DFT results

Task: estimate the HISS result for TaW₃ [Immm] (-2% biaxial strain in the (001) plane).
Answer: density of states within about 0.2 eV of the Fermi level 0.280 states/eV per atom, mean Fermi velocity 8.709 10⁵ m/s, energy relative to the unstrained cell 21.04 meV/atom and mean in-plane stress, positive in tension -10.84 GPa

Q: What does LAK give for ScZr₂Al₆ [P6/mmm]?
A: The density of states within about 0.2 eV of the Fermi level is 0.330 states/eV per atom.